DFT results

- Al0.25Ga0.75N capped with Si3N4 on its polar surfaces, N atom (bonded to 3 Si at 1.74 to 1.78 Å; 2.4 Å from the defect's centre; 5.7 Å into the amorphous Si3N4 from the interface at the metal face (0001) of Al0.25Ga0.75N) at interstitial H (charge -1; 4.9 Å into the amorphous Si3N4 from the interface at the metal face (0001) of Al0.25Ga0.75N) in a stack: HSE06 (remark: one small model of the interface) IAO-derived net atomic charge q(N) in the ground state -1.10 e
- GaN capped with Si3N4 on its polar surfaces, N atom (bonded to 1 H at 1.04 Å, 2 Si at 1.78 to 1.89 Å and 1 Ga at 2.20 Å; 1.5 Å into the amorphous Si3N4 from the interface at the Ga face (0001) of GaN) in a stack: HSE06 (remark: one small model of the interface) IAO-derived net atomic charge q(N) in the ground state -0.91 e
- SiO2 with an underlying Si3N4 layer, N atom (bonded to 3 Si at 1.68 to 1.76 Å; 3.8 Å from the defect's centre; 3.7 Å into the amorphous Si3N4 from the interface) at a Si dangling bond (backed by two N and one O) (charge -1; 0.2 Å into the amorphous Si3N4 from the interface) in a stack: HSE06 (remark: one small model of the interface) IAO-derived net atomic charge q(N) in the ground state -1.09 e